With rVV10, we obtain for triclinic AuN₂Te (P-1) (remark: doubtful) a m$_h$* (harmonic average over directions) of 1.746 m₀.
With r²SCAN+D3(BJ), we obtain for AgAl$_3$As$_2$Te$_2$ (P-4m2) a m$_h$* (harmonic average over directions) of 0.657 m₀.
Calculations on Hg$_2$Se$_2$Te$_3$Zn$_3$ (R3m) with MGGAC yield a m$_h$* (harmonic average over directions) of 0.284 m₀.
Calculations on BaSr3AsBiO (I4mm) with HISS yield a m$_h$* (harmonic average over directions) of 0.322 m₀, a Voigt–Reuss–Hill shear modulus of 28.95 GPa, a Hill-averaged Young's modulus of 70.50 GPa, an elastic modulus C$_{11}$ of 91.12 GPa, an elastic modulus C$_{12}$ of 26.84 GPa and an elastic modulus C$_{13}$ of 21.17 GPa.
With DFT (LDA), we obtain for Al$_3$As$_2$BP$_2$ (Pmm2) a m$_h$* (harmonic average over directions) of 0.294 m₀, a Voigt–Reuss–Hill shear modulus of 51.70 GPa, a Hill-averaged Young's modulus of 131.2 GPa, a Poisson's ratio from the Hill-averaged bulk and shear moduli of 0.268 and a Vickers hardness predicted by an empirical model of 7.806 GPa.
With DFT-r2SCAN, we obtain for BeMg$_3$S$_2$Se$_2$ (R3m) a m$_h$* (harmonic average over directions) of 0.684 m₀.
Calculations on CaNaP (P4/nmm) with DFT-PBEsol yield a m$_h$* (harmonic average over directions) of 3.585 m₀.
With DFT-r2SCAN, we obtain for ScInCl4Br2 (C2) (remark: doubtful) a m$_h$* (harmonic average over directions) of 2.703 m₀.
With DFT (LDA), we obtain for O$_6$Sc$_2$Zn$_3$ (R3m) a m$_h$* (harmonic average over directions) of 0.990 m₀.
With DFT (LDA), we obtain for Br$_2$Cl$_4$PdSe$_2$ (P-1) a m$_h$* (harmonic average over directions) of 1.528 m₀.
Calculations on RbKBaSrI6 (R3) with DFT-r2SCAN yield a m$_h$* (harmonic average over directions) of 1.118 m₀, a highest Γ-point phonon frequency of the simulation cell of 116.9 1/cm and a ΔE$_{mix}$ vs. R3 K$_2$BaSrI$_6$ and R3 Rb$_2$BaSrI$_6$ of 1.586 meV atom⁻¹.
With rVV10, we obtain for Br$_2$Pb$_2$Te (R-3m) a m$_h$* (harmonic average over directions) of 0.640 m₀, a Voigt–Reuss–Hill shear modulus of 11.51 GPa, a Hill-averaged Young's modulus of 29.81 GPa, an elastic modulus C$_{11}$ of 46.58 GPa and an elastic modulus C$_{12}$ of 15.33 GPa.
With DFT-HSE06, we obtain for C$_4$CrHfSi$_2$ (P3m1) (remark: doubtful) a m$_h$* (harmonic average over directions) of 0.613 m₀.
Calculations on Cs$_2$Pd$_2$RbS$_4$Tl (Cm) with DFT-r2SCAN (remark: doubtful) yield a m$_h$* (harmonic average over directions) of 1.287 m₀.
Calculations on BaHInSi (P3m1) with PBEsol+SOC yield a m$_h$* (harmonic average over directions) of 0.126 m₀.
With DFT-r2SCAN, we obtain for CuAlSnS4 (I-4) a m$_h$* (harmonic average over directions) of 0.811 m₀.